We ran GFN1-xTB (tight binding) on MoWS3Se (P3m1, no. 156) ((0001)-plane biaxial strain: +2.4%) (remark: doubtful: it relaxed to a cell whose proportions differ from the given one's by over 8%) and found that its theoretical E_gap is 0.86 eV.